formula & space group & case & theory & remark & result \\
\hline
KTlGe2H6 & Pm & - & GGA-PBEsol & - & frequency of the lowest Γ-point optical mode (negative values denote imaginary frequencies) 43.98 cm^-1; mean electronic dielectric constant ε∞ 5.965; directionally averaged long-wavelength refractive index 2.442 \\
Zr6CoSe2 & P-62m & - & SevenNet-l3i5 (machine-learned potential) & - & frequency of the lowest Γ-point optical mode (negative values denote imaginary frequencies) 67.70 cm^-1 \\
Fe3Co3Mn2 & Fmmm & - & SevenNet-l3i5 (machine-learned potential) & - & frequency of the lowest Γ-point optical mode (negative values denote imaginary frequencies) 61.54 cm^-1 \\
TaIn2O4 & Imma & - & SevenNet-0 (machine-learned potential) & doubtful: it relaxed to a cell whose proportions differ from the given one's by over 8% & frequency of the lowest Γ-point optical mode (negative values denote imaginary frequencies) -162.4 cm^-1 \\
Al2Cr2C3 & C2/m & - & SevenNet-l3i5 (machine-learned potential) & - & frequency of the lowest Γ-point optical mode (negative values denote imaginary frequencies) 188.7 cm^-1 \\
Zr6CuGa2 & P-62m & - & MACE-MPA-0 (machine-learned potential) & - & frequency of the lowest Γ-point optical mode (negative values denote imaginary frequencies) 84.02 cm^-1 \\
NaCaTlSi & F-43m & - & GGA-PBEsol & - & frequency of the lowest Γ-point optical mode (negative values denote imaginary frequencies) 62.01 cm^-1 \\
SrCuGa & P63/mmc & - & HSE06 hybrid DFT & - & frequency of the lowest Γ-point optical mode (negative values denote imaginary frequencies) 67.16 cm^-1 \\
Co3Pb2Al & I4/mmm & - & PET-OMat-S (machine-learned potential) & - & frequency of the lowest Γ-point optical mode (negative values denote imaginary frequencies) 24.86 cm^-1 \\
BeZn3Se2Te2 & Pmm2 & - & SG4 & - & frequency of the lowest Γ-point optical mode (negative values denote imaginary frequencies) 49.15 cm^-1; threshold energy for strong absorption (10 per micrometer) 2.514 eV; R(589 nm) 28.47 %; refractive index at 589 nm 3.278; Im(ñ) at 589 nm 0.165; refractive index at 193 nm 1.626 \\
Cu4Ru2NiAl9 & P4mm & - & PET-OMat-S (machine-learned potential) & - & frequency of the lowest Γ-point optical mode (negative values denote imaginary frequencies) 17.37 cm^-1 \\
C8O4Te2 & Pnnm & +1% biaxial strain in the (001) plane & r2SCAN+D3(BJ) & - & frequency of the lowest Γ-point optical mode (negative values denote imaginary frequencies) 20.16 cm^-1 \\